Computed values

Sn₃TiS₆Se₂ (R-3m), Sb_Se center, 1 in 4
functional: r²SCAN
calculated widest band gap in the vicinity of the Fermi level: 0.341 eV
calculated gap between the highest occupied and lowest unoccupied levels: 0.000 eV